When purple plague (AuAl<sub>2</sub>) in Fm-3m (spin-orbit: if heavy) is calculated with the Boltzmann equation for a metal (on r²SCAN's electron-phonon coupling, with PBEsol's spin-orbit correction), the ρ<sub>ph</sub>(300 K) from r2SCAN with any SOC correction is 7.16 μΩ-cm, the lowest principal value of ρ<sub>e</sub>-ph at 300 K from r2SCAN with any correction for spin-orbit interaction is 7.16 μΩ-cm, the resistivity anisotropy ρ<sub>max</sub>/ρ<sub>min</sub> (r2SCAN, with any spin-orbit correction) is 1.00, the electron MFP at 300 K (r²SCAN, incl. SOC correction if any) is 16.8 nm, the Drude relaxation time at 300 K (r2SCAN, with any spin-orbit correction) is 13.8 fs and the line resistivity at 8 nm linewidth and 300 K (square cross-section, r2SCAN with any spin-orbit coupling correction) is 17.5 μΩ-cm.
When monoclinic tetraphosphorus hexasulfide (P<sub>4</sub>S<sub>6</sub>) in P2<sub>1</sub>/c is calculated with r²SCAN+rVV10, the BTE-calculated LTC along the a axis at 300 K using r2SCAN is 0.61 W/m·K, the lattice thermal conductivity along the b axis at 300 K (BTE, r2SCAN) is 0.48 W/m·K, the phonon thermal conductivity along the c axis at 300 K from r2SCAN Boltzmann transport calculations is 0.63 W/m·K, the Λ<sub>50</sub> at 300 K (phonon BTE, r2SCAN) is 11.5 nm, the isotope-pure κ<sub>ph</sub> at T = 300 K, averaged over directions (BTE, r2SCAN) is 0.57 W/m·K and the 4-phonon to total scattering rate ratio for heat-carrying modes (phonon BTE, r2SCAN, 300 K) is 13.0 %.
We ran r2SCAN meta-GGA on triclinic Ba1 Ga2 S6 Si1 in P1 and found that its cell volume per atom is 23 Å³/atom.
We ran r2SCAN meta-GGA on Fe5OsBe4Si6 in P4/mmm and found that its magnetization M is 0.0 μB/atom.